Q: What does HISS give for bct In (uniaxial [110] strain of +0.8%)?
A: The average DOS within approximately ±0.2 eV of the Fermi level is 0.357 states/eV per atom and the ⟨v_F⟩ is 18.71 10⁵ m/s.